Task: estimate the r2SCAN on r2SCAN+rVV10 geometries result for a surface Mo atom (bonded to H and 10 Mo; level with the adsorbate-free surface's top heavy atom) beside reacted SiH2 (split into SiH (on Mo) and H (on Mo)) on uncovered (110) face of molybdenum (coverage 0.89 per nm²) (remark: other products may be lower).
Answer: Bader effective charge of molybdenum in the ground state 0.08 e and Mo Bader charge (core-hole state, incl. hole charge) -0.36 e

Task: estimate the DFT-r2SCAN result for the complex formed by a carbon substitutional on sulfur and a carbon substitutional on sulfur in 2H-MoS₂ [P6₃/mmc] (2H polytype, at the measured lattice, charge -2, atom: Mo with 2 C at 2.03 Å and 4 S at 2.39 Å, 2.0 Å from the defect).
Answer: ground-state partial charge on molybdenum from Bader analysis 1.38 e and Mo Bader charge variation ΔQ with respect to the perfect lattice 0.12 e

Q: What does r2SCAN on r2SCAN+rVV10 geometries give for a Mo atom (bonded to 2 O and 2 Cl) of intact adsorbed MoO2Cl2 on Si(100)-(2×1), with one F on each dimer atom (coverage 0.85 per nm²) (remark: a bond of the surface opens)?
A: The Bader effective charge of molybdenum in the ground state is 2.06 e.

Q: What does r2SCAN on r2SCAN+rVV10 geometries give for a Mo atom (in Cl3H3MoN2; bonded to N and 3 Cl, and to O of the surface) of the adsorbed product of the step O-MoCl4* + N2H4 → O-MoCl3(NHNH2)* + HCl (earlier: MoCl5 binds at O-H and loses Cl as HCl) on α-cristobalite SiO₂ (101) with silanol number α_OH = 4.9 nm⁻² (single silanols) (coverage 0.61 per nm²) (remark: the product may have lower forms)?
A: The Bader effective charge of molybdenum in the ground state is 2.07 e, the Mo Bader charge (core-hole state, incl. hole charge) is 1.80 e, the ground-state local spin moment of Mo is 1.18 μB, the spin moment on the molybdenum atom in the core-hole final state is 0.88 μB and the change in adsorbate Bader electron population from the ground state to the core-hole state (overestimates electron transfer) is 0.28.

Task: estimate the r2SCAN+rVV10 result for single Mo atom on suspended 1H-MoS₂ monolayer with a nearest opposite-face pair of S vacancies at 2% biaxial tension (where it lands).
Answer: net atomic charge of Mo from Bader analysis 0.38 e, Hirshfeld spin moment of Mo 0.00 μB, net spin magnetization 0 μB, shortest Mo–Mo interatomic distance 2.39 angstrom and shortest Mo-S distance 2.62 angstrom

Task: estimate the DFT-r2SCAN result for molybdenum diffusion by exchange with a vacancy in Rh [Fm3̄m] (on Rh's site, paired with a vacancy of Rh).
Answer: Q_B(Mo, TS) from Bader charge analysis 1.08 e, magnetic moment of Mo at the transition state 0.0 μB, relaxation volume at the saddle point -1.2 Å³ and d_min(Mo-Rh) at the TS 2.43 angstrom

Q: What does r2SCAN on r2SCAN+rVV10 geometries give for a Mo atom (bonded to 6 F, and to O of the surface) of intact adsorbed MoF6 on amorphous HfO2 with 6.7 OH per nm² (coverage 0.84 per nm²) (remark: one small patch, and a learned potential made the glass; partly dissociated, with a bond stretched by over 18%; a bond of the surface opens; less sure, as electrons probably drifted into a level that the hole pulls down)?
A: The Mo Bader charge (core-hole state, incl. hole charge) is 2.74 e and the change in adsorbate Bader electron population from the ground state to the core-hole state (overestimates electron transfer) is 0.62.

Q: What does r2SCAN+rVV10 give for single Mo atom on freestanding monolayer 1H-MoSe₂ with an O_Se substitutional defect in the upper face (where it lands from below)?
A: The net atomic charge of Mo from Bader analysis is 0.50 e, the Hirshfeld spin moment of Mo is 4.60 μB, the net spin magnetization is 6 μB and the shortest Mo-Se distance is 2.67 angstrom.

Q: What does DFT-r2SCAN give for a molybdenum substitutional on nickel in NiSi [Pnma]?
A: The q_Bader(Mo) is 0.15 e, the Mo magnetic moment is 0.0 μB, the defect relaxation volume is 8.1 Å³, the minimum Mo-Si distance is 2.35 angstrom and the minimum Mo-Ni distance is 2.70 angstrom.